DFT results

AlN, Mg atom occupying an Al lattice site adjacent to an Al vacancy defect, charge -1, spin 3/2, about Cs symmetry, nucleus: Al with 4 N at 1.83 to 1.90 Å, 3.88 Å from the atom with the most spin, mean of 2 alike | r2SCAN on HSE06 geometries | e²qQ/h of ²⁷Al: -6.42 MHz | net spin within the atom's Voronoi cell: 0.001 electrons